First-principles data

[HISS] interstitial O near the monoclinic HfO2(001)/amorphous SiO2 interface, d = 0.1 Å from interface 2 into a-SiO2, bonding: 2 Si (q = 0), 2 Si (q = -2) (remark: one site in one model; a metastable level in HSE06; the defect moves or rebonds away from this site; its depth differs with its charge; the same calculation in HSE06 missed its lab check): transition level above valence band of monoclinic HfO2 (0/-1) = 2.71 eV
[r2SCAN+rVV10 on rev-vdW-DF2 geometries] hydroxylated rutile SnO2(110), with 4.7 terminal OH and 4.7 bridging OH per nm², ordered monolayer of the silanetriol C6H8O3Si (O-H* + R-Si(OH)3 → O-Si(OH)2R* + H2O, R = phenyl), 4.66 molecules per nm², 2 per cell (remark: not checked against measurements; sensitive to the slab's thickness; the silanes aren't cross-linked; includes a rearrangement of the surface): reaction energy per molecule (from the uncoated surface and the gas, negative if favourable) = -0.55 eV